B2GP-PLYP-D3(BJ)//ωB97X-D3(BJ) gives gaseous Zn(OtBu) (name: (tert-butoxo)zinc) (remark: not checked against measurements) a vertical ionization energy of 8.08 eV, a vertical electron affinity of 1.43 eV, an adiabatic electron affinity of 1.64 eV and an anion vertical detachment energy of 1.89 eV.

ωB97M-V//ωB97X-D3(BJ) gives gaseous CoCl2(NH2) (name: amidodichlorocobalt) (remark: not checked against measurements) a vertical ionization energy of 10.05 eV, an adiabatic ionization energy of 9.80 eV, a vertical electron affinity of 3.31 eV and an adiabatic electron affinity of 3.62 eV.

PBE0-D3(BJ)//ωB97X-D3(BJ) gives gaseous Mo(NtBu)2 (name: bis(tert-butylimido)molybdenum) (remark: not checked against measurements; a ground state's spin is unsure) a vertical ionization energy of 6.28 eV, an adiabatic ionization energy of 6.14 eV, a vertical electron affinity of 0.90 eV and an adiabatic electron affinity of 1.31 eV.

B2GP-PLYP-D3(BJ)//ωB97X-D3(BJ) gives gaseous PbI4 (name: lead tetraiodide) (remark: not checked against measurements) a vertical ionization energy of 9.52 eV, an adiabatic ionization energy of 8.95 eV and an adiabatic electron affinity of 3.66 eV.

r2SCAN-D4//ωB97X-D3(BJ) gives gaseous BaF (name: barium monofluoride) (remark: not checked against measurements) a vertical ionization energy of 4.73 eV, an adiabatic ionization energy of 4.69 eV, a vertical electron affinity of 0.62 eV, an adiabatic electron affinity of 0.64 eV and an anion vertical detachment energy of 0.66 eV.

ωB97M-V//ωB97X-D3(BJ) gives gaseous NiS (name: nickel monosulfide) (remark: not checked against measurements) a vertical ionization energy of 8.59 eV and an adiabatic ionization energy of 8.55 eV.

CCSD(T)//ωB97X-D3(BJ) gives gaseous GaMe2(O2CH) (name: (formato)dimethylgallium) (remark: not checked against measurements) a vertical ionization energy of 10.26 eV, an adiabatic ionization energy of 9.29 eV, an adiabatic electron affinity (the anion is rearranged) of 0.03 eV and an anion vertical detachment energy (the anion is rearranged) of 1.81 eV.

B2GP-PLYP-D3(BJ)//ωB97X-D3(BJ) gives gaseous TaO(OMe)3 (name: trimethoxooxotantalum) (remark: not checked against measurements) a vertical ionization energy of 10.14 eV and an adiabatic ionization energy of 9.42 eV.

CCSD(T)//ωB97X-D3(BJ) predicts that gaseous BrNO (name: nitrosyl bromide) (remark: not checked against measurements) has a vertical ionization energy of 10.59 eV, an adiabatic ionization energy of 9.92 eV, a vertical electron affinity of 1.23 eV and an adiabatic electron affinity (the anion is in loosely held pieces) of 2.30 eV.

B2GP-PLYP-D3(BJ)//ωB97X-D3(BJ) predicts that gaseous SiCl3(OSiMe3) (name: trichloro(trimethylsiloxy)silane) (remark: not checked against measurements) has a vertical ionization energy of 10.64 eV, an adiabatic ionization energy of 9.57 eV, an adiabatic electron affinity of 0.30 eV and an anion vertical detachment energy of 2.61 eV.

CCSD(T)//ωB97X-D3(BJ) gives gaseous AlH(NH2)2 (name: diamidohydridoaluminium) a vertical ionization energy of 9.57 eV.

r2SCAN-D4//ωB97X-D3(BJ) gives gaseous YMe2 (name: dimethylyttrium) (remark: not checked against measurements) a vertical ionization energy of 5.80 eV, an adiabatic ionization energy of 5.71 eV, a vertical electron affinity of 0.68 eV, an adiabatic electron affinity of 0.72 eV and an anion vertical detachment energy of 0.72 eV.